| Formula | Symmetry | System | Functional | Result |
|---|---|---|---|---|
| MgAg2 | Cmcm | - | r²SCAN | r2SCAN square-wire resistivity ρ (w = 8 nm, T = 300 K, any SOC correction included) 13.3 μΩ-cm; Drude momentum relaxation time of electrons at room temperature in r2SCAN, with any spin-orbit coupling correction included 17.4 fs; electrical resistivity due to phonon scattering at 77 K in the Ziman approximation, using r2SCAN with any correction for spin-orbit interaction 0.79 μΩ-cm; ω_p (r2SCAN + SOC correction, if any) 8.18 eV; r2SCAN phonon-limited temperature coefficient of resistivity α at room temperature with any correction for spin-orbit coupling 0.353 % per K; maximum-to-minimum directional resistivity ratio 1.14 |
| Ti3Ni4P4 | Immm | spin-orbit: if heavy | r²SCAN | r2SCAN square-wire resistivity ρ (w = 8 nm, T = 300 K, any SOC correction included) 58.0 μΩ-cm |
| La3MgO | Pm-3m | - | r²SCAN | r2SCAN square-wire resistivity ρ (w = 8 nm, T = 300 K, any SOC correction included) 34.9 μΩ-cm; Drude scattering time τ at room temperature 9.8 fs; electrical resistivity due to phonon scattering at 77 K in the Ziman approximation, using r2SCAN with any correction for spin-orbit interaction 5.03 μΩ-cm; r2SCAN plasma frequency 4.38 eV; r2SCAN phonon-limited temperature coefficient of resistivity α at room temperature with any correction for spin-orbit coupling 0.352 % per K; resistivity anisotropy ρ_max/ρ_min (r2SCAN, with any spin-orbit correction) 1.00 |
| ScTiN2 | R-3m | - | r²SCAN | r2SCAN square-wire resistivity ρ (w = 8 nm, T = 300 K, any SOC correction included) 28.8 μΩ-cm; Drude scattering time τ at room temperature 9.7 fs; electrical resistivity due to phonon scattering at 77 K in the Ziman approximation, using r2SCAN with any correction for spin-orbit interaction 0.74 μΩ-cm; r2SCAN plasma frequency 5.74 eV; r2SCAN phonon-limited temperature coefficient of resistivity α at room temperature with any correction for spin-orbit coupling 0.489 % per K; resistivity anisotropy ρ_max/ρ_min (r2SCAN, with any spin-orbit correction) 1.07 |
| BaNiIn2 | Cmcm | - | r²SCAN | r2SCAN square-wire resistivity ρ (w = 8 nm, T = 300 K, any SOC correction included) 42.0 μΩ-cm; Drude scattering time τ at room temperature 11.4 fs; electrical resistivity due to phonon scattering at 77 K in the Ziman approximation, using r2SCAN with any correction for spin-orbit interaction 6.85 μΩ-cm; r2SCAN plasma frequency 3.59 eV; r2SCAN phonon-limited temperature coefficient of resistivity α at room temperature with any correction for spin-orbit coupling 0.345 % per K; resistivity anisotropy ρ_max/ρ_min (r2SCAN, with any spin-orbit correction) 2.06 |
| DyNi2Ga | Pmma | - | r²SCAN | r2SCAN square-wire resistivity ρ (w = 8 nm, T = 300 K, any SOC correction included) 23.0 μΩ-cm; Drude momentum relaxation time of electrons at room temperature in r2SCAN, with any spin-orbit coupling correction included 16.5 fs; electrical resistivity due to phonon scattering at 77 K in the Ziman approximation, using r2SCAN with any correction for spin-orbit interaction 2.70 μΩ-cm; r2SCAN plasma frequency 4.33 eV; r2SCAN phonon-limited temperature coefficient of resistivity α at room temperature with any correction for spin-orbit coupling 0.357 % per K; resistivity anisotropy ρ_max/ρ_min (r2SCAN, with any spin-orbit correction) 1.65 |
| Pd5InAs | P4/mmm | - | r²SCAN | r2SCAN square-wire resistivity ρ (w = 8 nm, T = 300 K, any SOC correction included) 40.0 μΩ-cm; Drude scattering time τ at room temperature 35.8 fs; electrical resistivity due to phonon scattering at 77 K in the Ziman approximation, using r2SCAN with any correction for spin-orbit interaction 2.33 μΩ-cm; r2SCAN plasma frequency 3.27 eV; r2SCAN phonon-limited temperature coefficient of resistivity α at room temperature with any correction for spin-orbit coupling 0.352 % per K; resistivity anisotropy ρ_max/ρ_min (r2SCAN, with any spin-orbit correction) 1.55 |
| Sc4ZrN5 | Immm | - | r²SCAN | r2SCAN square-wire resistivity ρ (w = 8 nm, T = 300 K, any SOC correction included) 29.0 μΩ-cm; Drude momentum relaxation time of electrons at room temperature in r2SCAN, with any spin-orbit coupling correction included 17.2 fs; electrical resistivity due to phonon scattering at 77 K in the Ziman approximation, using r2SCAN with any correction for spin-orbit interaction 0.56 μΩ-cm; ω_p (r2SCAN + SOC correction, if any) 4.23 eV; r2SCAN phonon-limited temperature coefficient of resistivity α at room temperature with any correction for spin-orbit coupling 0.519 % per K; resistivity anisotropy ρ_max/ρ_min (r2SCAN, with any spin-orbit correction) 1.61 |
| Ti3GaC2 | P63/mmc | - | r²SCAN | r2SCAN square-wire resistivity ρ (w = 8 nm, T = 300 K, any SOC correction included) 25.4 μΩ-cm; Drude momentum relaxation time of electrons at room temperature in r2SCAN, with any spin-orbit coupling correction included 20.0 fs; electrical resistivity due to phonon scattering at 77 K in the Ziman approximation, using r2SCAN with any correction for spin-orbit interaction 2.39 μΩ-cm; ω_p (r2SCAN + SOC correction, if any) 3.58 eV; r2SCAN phonon-limited temperature coefficient of resistivity α at room temperature with any correction for spin-orbit coupling 0.414 % per K; maximum-to-minimum directional resistivity ratio 5.18 |
| Dy3CuO | Cmcm | - | r²SCAN | r2SCAN square-wire resistivity ρ (w = 8 nm, T = 300 K, any SOC correction included) 64.6 μΩ-cm; Drude momentum relaxation time of electrons at room temperature in r2SCAN, with any spin-orbit coupling correction included 9.6 fs; electrical resistivity due to phonon scattering at 77 K in the Ziman approximation, using r2SCAN with any correction for spin-orbit interaction 12.36 μΩ-cm; r2SCAN plasma frequency 2.78 eV; r2SCAN phonon-limited temperature coefficient of resistivity α at room temperature with any correction for spin-orbit coupling 0.354 % per K; resistivity anisotropy ρ_max/ρ_min (r2SCAN, with any spin-orbit correction) 2.36 |
| Cr3Si-type Mo3Al | - | - | r²SCAN | r2SCAN square-wire resistivity ρ (w = 8 nm, T = 300 K, any SOC correction included) 44.9 μΩ-cm; Drude momentum relaxation time of electrons at room temperature in r2SCAN, with any spin-orbit coupling correction included 13.0 fs; electrical resistivity due to phonon scattering at 77 K in the Ziman approximation, using r2SCAN with any correction for spin-orbit interaction 2.16 μΩ-cm; ω_p (r2SCAN + SOC correction, if any) 4.20 eV; r2SCAN phonon-limited temperature coefficient of resistivity α at room temperature with any correction for spin-orbit coupling 0.387 % per K; resistivity anisotropy ρ_max/ρ_min (r2SCAN, with any spin-orbit correction) 1.00 |
| Ti2InN | P63/mmc | - | r²SCAN | r2SCAN square-wire resistivity ρ (w = 8 nm, T = 300 K, any SOC correction included) 54.0 μΩ-cm; Drude scattering time τ at room temperature 12.6 fs; electrical resistivity due to phonon scattering at 77 K in the Ziman approximation, using r2SCAN with any correction for spin-orbit interaction 2.90 μΩ-cm; r2SCAN plasma frequency 3.40 eV; r2SCAN phonon-limited temperature coefficient of resistivity α at room temperature with any correction for spin-orbit coupling 0.424 % per K; resistivity anisotropy ρ_max/ρ_min (r2SCAN, with any spin-orbit correction) 1.09 |
| beta-Nb2N | P-31m | - | r²SCAN | r2SCAN square-wire resistivity ρ (w = 8 nm, T = 300 K, any SOC correction included) 37.7 μΩ-cm; Drude momentum relaxation time of electrons at room temperature in r2SCAN, with any spin-orbit coupling correction included 9.9 fs; electrical resistivity due to phonon scattering at 77 K in the Ziman approximation, using r2SCAN with any correction for spin-orbit interaction 4.22 μΩ-cm; ω_p (r2SCAN + SOC correction, if any) 3.89 eV; r2SCAN phonon-limited temperature coefficient of resistivity α at room temperature with any correction for spin-orbit coupling 0.385 % per K; resistivity anisotropy ρ_max/ρ_min (r2SCAN, with any spin-orbit correction) 1.35 |
| rock-salt ScAs | - | - | r²SCAN | r2SCAN square-wire resistivity ρ (w = 8 nm, T = 300 K, any SOC correction included) 69.1 μΩ-cm; Drude momentum relaxation time of electrons at room temperature in r2SCAN, with any spin-orbit coupling correction included 39.6 fs; electrical resistivity due to phonon scattering at 77 K in the Ziman approximation, using r2SCAN with any correction for spin-orbit interaction 1.77 μΩ-cm; ω_p (r2SCAN + SOC correction, if any) 2.59 eV; r2SCAN phonon-limited temperature coefficient of resistivity α at room temperature with any correction for spin-orbit coupling 0.391 % per K; resistivity anisotropy ρ_max/ρ_min (r2SCAN, with any spin-orbit correction) 1.00 |
| Mg2RuSi2 | C2/m | - | r²SCAN | r2SCAN square-wire resistivity ρ (w = 8 nm, T = 300 K, any SOC correction included) 38.3 μΩ-cm; Drude momentum relaxation time of electrons at room temperature in r2SCAN, with any spin-orbit coupling correction included 12.0 fs; electrical resistivity due to phonon scattering at 77 K in the Ziman approximation, using r2SCAN with any correction for spin-orbit interaction 3.63 μΩ-cm; ω_p (r2SCAN + SOC correction, if any) 3.64 eV; temperature coefficient of resistivity (TCR) due to electron-phonon scattering at room temperature 0.389 % per K; resistivity anisotropy ρ_max/ρ_min (r2SCAN, with any spin-orbit correction) 1.76 |
| Nb2AlC MAX phase | P63/mmc | - | r²SCAN | r2SCAN square-wire resistivity ρ (w = 8 nm, T = 300 K, any SOC correction included) 20.6 μΩ-cm; Drude momentum relaxation time of electrons at room temperature in r2SCAN, with any spin-orbit coupling correction included 13.3 fs; electrical resistivity due to phonon scattering at 77 K in the Ziman approximation, using r2SCAN with any correction for spin-orbit interaction 1.57 μΩ-cm; r2SCAN plasma frequency 4.76 eV; r2SCAN phonon-limited temperature coefficient of resistivity α at room temperature with any correction for spin-orbit coupling 0.425 % per K; resistivity anisotropy ρ_max/ρ_min (r2SCAN, with any spin-orbit correction) 5.05 |